DFT results

crystal & symmetry & case & theory & remark & substitution energy [eV] \\
\hline
Au3Pd3Mg & P63/m & Cd incorporated on the Pd sublattice, 1 out of 12 & rMS-RPBEl & doubtful: it includes the strain energy of another functional's geometry & -0.06 \\
magnesium germanium diphosphide (MgGeP2) & I-42d & Pd incorporated on the Ge sublattice, 1 out of 10 & DFT (PBEsol) & - & 1.66 \\